Within PBEsol + non-self-consistent spin-orbit coupling on rescaled r2SCAN geometries, a freestanding nanowire (growth direction [110], diameter 1.33 nm) of Au (Fm-3m) (23 atoms per repeat, 300 K, current along the wire) (remark: not checked against measurements) is found to have a ballistic conductance G with a rigid -0.2 eV shift of the Fermi level of 16.9 G₀, a ballistic conductance G with a rigid -0.1 eV shift of the Fermi level of 16.7 G₀, a ballistic conductance G with a rigid +0.1 eV shift of the Fermi level of 14.5 G₀ and a ballistic conductance G with a rigid +0.2 eV shift of the Fermi level of 15.0 G₀.
A free-standing 1.65 nm diameter [010] nanowire of NiSi (Pnma) (60 atoms per repeat, as Ni30Si30, 300 K, current along the wire) was studied in PBEsol on rescaled r2SCAN geometries (remark: not checked against measurements; partly reconstructed from the ideal cut), where its ballistic conductance G with a rigid -0.2 eV shift of the Fermi level equals 16.3 G₀, its ballistic conductance G with a rigid -0.1 eV shift of the Fermi level equals 16.1 G₀, its ballistic conductance G with a rigid +0.1 eV shift of the Fermi level equals 14.6 G₀ and its ballistic conductance G with a rigid +0.2 eV shift of the Fermi level equals 12.9 G₀.
A freestanding nanowire (growth direction [100], diameter 0.65 nm) of Nb (Im-3m) (6 atoms per repeat, 300 K, current along the wire) was studied in PBEsol + non-self-consistent spin-orbit coupling on rescaled r2SCAN geometries (remark: not checked against measurements; functionals differ widely on its moments; its moments gain little, and may vanish with more k-points), where its conductance in the ballistic limit equals 6.06 G₀, its Sharvin conductance per unit area equals 1.45 ×10¹⁵ S/m², its specific ballistic conductance (G/A) divided by its bulk value equals 0.735 and its conductivity ratio σ/σ_bulk assuming equal, constant relaxation times equals 0.853.
A free-standing 1.27 nm diameter [100] nanowire of W (Im-3m) (25 atoms per repeat, 300 K, current along the wire) was studied in r²SCAN (remark: not checked against measurements), where its ballistic conductance G with a rigid -0.2 eV shift of the Fermi level equals 19.3 G₀, its ballistic conductance G with a rigid -0.1 eV shift of the Fermi level equals 21.1 G₀, its ballistic conductance G with a rigid +0.1 eV shift of the Fermi level equals 14.2 G₀ and its ballistic conductance G with a rigid +0.2 eV shift of the Fermi level equals 15.0 G₀.
Within r²SCAN, a freestanding nanowire (growth direction [001], diameter 1.02 nm) of MoSi2 (I4/mmm) (48 atoms per repeat, as Mo16Si32, 300 K, current along the wire) (remark: not checked against measurements; the k-mesh may miscount a channel) is found to have a ballistic conductance G with a rigid -0.2 eV shift of the Fermi level of 7.48 G₀, a ballistic conductance G with a rigid -0.1 eV shift of the Fermi level of 5.87 G₀, a ballistic conductance G with a rigid +0.1 eV shift of the Fermi level of 4.36 G₀ and a ballistic conductance G with a rigid +0.2 eV shift of the Fermi level of 3.42 G₀.
A freestanding nanowire (growth direction [111], diameter 0.57 nm) of RhAl (Pm-3m) (10 atoms per repeat, as Al5Rh5, 300 K, current along the wire) was studied in RPBE on rescaled r2SCAN geometries (remark: not checked against measurements), where its ballistic conductance G with a rigid -0.2 eV shift of the Fermi level equals 1.98 G₀, its ballistic conductance G with a rigid -0.1 eV shift of the Fermi level equals 1.86 G₀, its ballistic conductance G with a rigid +0.1 eV shift of the Fermi level equals 2.77 G₀ and its ballistic conductance G with a rigid +0.2 eV shift of the Fermi level equals 2.84 G₀.
A freestanding nanowire (growth direction [111], diameter 0.42 nm) of Mo3Al (Pm-3n) (8 atoms per repeat, as Al2Mo6, 300 K, current along the wire) was studied in r²SCAN (remark: not checked against measurements; partly reconstructed from the ideal cut; magnetic here, unlike the bulk, perhaps spuriously; functionals differ widely on its moments; its moments gain little, and may vanish with more k-points), where its ballistic conductance G with a rigid -0.2 eV shift of the Fermi level equals 0.814 G₀, its ballistic conductance G with a rigid -0.1 eV shift of the Fermi level equals 0.501 G₀, its ballistic conductance G with a rigid +0.1 eV shift of the Fermi level equals 0.495 G₀ and its ballistic conductance G with a rigid +0.2 eV shift of the Fermi level equals 0.980 G₀.
Within r²SCAN, a free-standing 0.63 nm diameter [001] nanowire of TiAl (P4/mmm) (indices of the four-atom cell, 8 atoms per repeat, as Al4Ti4, 300 K, current along the wire) (remark: not checked against measurements; magnetic here, unlike the bulk, perhaps spuriously) is found to have a ballistic conductance G with a rigid -0.2 eV shift of the Fermi level of 2.70 G₀, a ballistic conductance G with a rigid -0.1 eV shift of the Fermi level of 2.05 G₀, a ballistic conductance G with a rigid +0.1 eV shift of the Fermi level of 2.97 G₀ and a ballistic conductance G with a rigid +0.2 eV shift of the Fermi level of 2.82 G₀.